scalar-relativistic r2SCAN gives an isolated pair of neutral Ni and Se atoms (lowest electronic state found, spin-unrestricted) a ⟨S²⟩ at 0.25 Å of 0.00, a ⟨S²⟩ at 0.3 Å of 0.00, a ⟨S²⟩ at 0.35 Å of 2.00, a ⟨S²⟩ at 0.4 Å of 2.00, a ⟨S²⟩ at 0.45 Å of 6.00 and a ⟨S²⟩ at 0.5 Å of 0.00.
scalar-relativistic r2SCAN predicts that an isolated neutral K–Tl atom pair (spin-polarized (unrestricted), lowest state found) has a ⟨S²⟩ at 0.3 Å of 0.00, a ⟨S²⟩ at 0.35 Å of 0.00, a ⟨S²⟩ at 0.4 Å of 0.00, a ⟨S²⟩ at 0.45 Å of 0.00, a ⟨S²⟩ at 0.5 Å of 6.01 and a ⟨S²⟩ at 0.6 Å of 6.00.
scalar-relativistic r2SCAN gives an isolated neutral Ne–Br atom pair (spin-polarized (unrestricted), lowest state found) a ⟨S²⟩ at 2.8 Å of 0.75.
scalar-relativistic r2SCAN gives an isolated neutral He–Hg atom pair (spin-polarized (unrestricted), lowest state found) a ⟨S²⟩ at 2.4 Å of 0.00, a ⟨S²⟩ at 2.6 Å of 0.00, a ⟨S²⟩ at 2.8 Å of 0.00 and a ⟨S²⟩ at 3 Å of 0.00.
scalar-relativistic r2SCAN predicts that an isolated pair of neutral Ga and As atoms (lowest electronic state found, spin-unrestricted) has a ⟨S²⟩ at 1.2 Å of 0.00, a ⟨S²⟩ at 1.3 Å of 0.00, a ⟨S²⟩ at 1.4 Å of 0.00, a ⟨S²⟩ at 1.5 Å of 0.00, a ⟨S²⟩ at 1.6 Å of 0.00 and a ⟨S²⟩ at 1.8 Å of 0.00.
scalar-relativistic r2SCAN gives an isolated neutral Ca–Kr atom pair (spin-polarized (unrestricted), lowest state found) a ⟨S²⟩ at 2 Å of 0.00, a ⟨S²⟩ at 2.2 Å of 0.00, a ⟨S²⟩ at 2.4 Å of 0.00, a ⟨S²⟩ at 2.6 Å of 0.00, a ⟨S²⟩ at 2.8 Å of 0.00 and a ⟨S²⟩ at 3 Å of 0.00.
scalar-relativistic r2SCAN gives an isolated neutral Y–I atom pair (spin-polarized (unrestricted), lowest state found) a ⟨S²⟩ at 0.35 Å of 2.11, a ⟨S²⟩ at 0.4 Å of 0.00, a ⟨S²⟩ at 0.45 Å of 0.00, a ⟨S²⟩ at 0.5 Å of 6.02, a ⟨S²⟩ at 0.6 Å of 0.00 and a ⟨S²⟩ at 0.7 Å of 0.00.
scalar-relativistic r2SCAN gives an isolated neutral Na–Cr atom pair (spin-polarized (unrestricted), lowest state found) a ⟨S²⟩ at 0.15 Å of 3.75, a ⟨S²⟩ at 0.2 Å of 3.75, a ⟨S²⟩ at 0.25 Å of 3.75, a ⟨S²⟩ at 0.3 Å of 3.75, a ⟨S²⟩ at 0.35 Å of 3.76 and a ⟨S²⟩ at 0.4 Å of 0.76.